RPBE//rev-vdW-DF2 gives Al(CH3)3 on Ru(10-15) with 7.4 preadsorbed CH3 per nm² (1.35 nm² cell) (remark: the same calculation in rev-vdW-DF2 missed its lab check on clean surfaces; a bond is so stretched that an adsorbate may be little more than its pieces; the layer rearranges into a higher form than its reference, and a lower one may exist; an adsorbed state may be short-lived; it may split as it lands) a ΔE_ads relative to the clean surface (positive = weaker adsorption) of 2.82 eV.